First-principles data

formula, symmetry, case, theory, remark, result
B-type Sc2O3, C2/m, +1.5% uniaxial strain along [001], rigid-ion Morse (force field), -, "energy relative to the unstrained structure 2.598 meV atom⁻¹; uniaxial stress (+ tensile, − compressive) 4.812 GPa"
Sn6Si3Ge, R3m, "+1% uniaxial strain along [11-20], other dimensions held", PBEsol, -, lowest ω_opt(Γ) (< 0 if imaginary) 29.60 cm-1
hafnium indium nitride HfIn₃N₄, "Pm3̄m, no. 221", -, HSE06, without LO-TO splitting, maximum zone-center phonon frequency (no LO-TO splitting) 490 cm-1
BaInAlTe4, P4/nbm, -, MACE-MPA-0 (machine-learned potential), -, bulk modulus K 18 GPa
ordered CdAs₀.₅P₁.₅, "C2, no. 5", -, PBEsol, -, vt (polycrystal) 2.309 km s⁻¹; Debye temperature (elastic) 271.8 K
intermetallic Ti₂PdAg, "P4/mmm, no. 123", -, MACE-MPA-0 (machine-learned potential), -, bulk modulus K 133 GPa
Ca₂Sb₂O₇, "C2/m, no. 12", -, r²SCAN, -, lowest ω_opt(Γ) (< 0 if imaginary) 84.52 cm-1
Ag2HgGeS3Te, Cm, -, PBEsol, -, average volume per atom 24.2 Å³/atom
ordered AlP₀.₅As₀.₅, "Pmn2₁, no. 31", -, MS-B86bl, -, formation energy from the elements -0.61 eV atom⁻¹
intermetallic Sc₆Au₄AlIn, "I4/mmm, no. 139", -, AM05, -, formation energy from the elements -0.69 eV atom⁻¹
intermetallic Ti₂ZnAl₃, "R3̄m, no. 166", -, r²SCAN, -, formation energy from the elements -0.40 eV atom⁻¹
Rb₃KBr₄F₄, "Amm2, no. 38", -, r2SCAN+D3(BJ)-ATM, -, computed Eg 2.49 eV